Calculated properties

With vdW-DF-cx, we obtain for tetragonal SrMg6Al2 (P4/mmm) (biaxially strained by +1.5% in the (001) plane) an average in-plane stress (σxx + σyy)/2 (tensile > 0) of 0.806 GPa.
With r²SCAN+rVV10, we obtain for rhombohedral Sn2GeS6 (R-3) (under 4 GPa pressure) a volume change of -8.920 %.
With r2SCAN, we obtain for hexagonal Cd6Se5S (P-62m) a volumetric mass density of 6.655 g/cm^3, a nearest-neighbor distance averaged over all atoms of 2.801 angstrom, a cell length a of 6.917 angstrom, a c of 6.631 angstrom and a mean distance d_avg of the 6 nearest atoms from the Cd site of 2.841 angstrom.
With PBEsol, we obtain for hexagonal VRu7 (P-6m2) a volume of 13.3 Å3/atom.
With PET-MAD-S 1.6 (machine-learned potential), we obtain for tetragonal Sr2Pt4AgP3 (P-4m2) an E_f of -0.79 eV per atom.
Calculations on TaSb2BiO10 (Cm) (at 8 GPa) with PBEsol yield a volume of 12.9 Å3/atom.
Calculations on Fe2Co3 (P3m1) (-1% uniaxial strain along [0001]) with EAM (force field) yield a strain energy Es of 0.950 meV atom⁻¹ and a tension-positive uniaxial stress of -2.713 GPa.
Calculations on trigonal Li2WF6 (P312) with MS-B86bl (remark: doubtful: it relaxed to a cell whose proportions differ from the given one's by over 8%) yield a density of states N(E) averaged over approximately EF ± 0.2 eV of 1.765 states/eV per atom.
With r2SCAN, we obtain for cubic Zr4Fe7Ge6 (Im-3m) a volume of 15.3 Å3/atom.
Calculations on tetragonal AgBi3As2Te2 (P-4m2) with r2SCAN yield a volume of 36.4 Å3/atom.
With r2SCAN, we obtain for In5AlP3Sb3 (Amm2) (+0.8% uniaxial strain along [010]) a cell length a of 17.97 angstrom, a cell length b of 5.685 angstrom, a c of 5.724 angstrom, a volumetric mass density of 6.017 g/cm^3, a nearest-neighbor distance averaged over all atoms of 2.708 angstrom and a shortest P–X distance (X in the first shell) of 2.563 angstrom.
Calculations on monoclinic BeCuGaSe3 (Cc) with M08-HX yield a calculated E_gap of 5.00 eV.